dielectric-dependent PBE0 predicts that amorphous Si0.6Zr0.4O1.71N0.19 on GaN (remark: a learned potential made the glass) has a calculated band-gap energy of the gate insulator of 6.633 eV.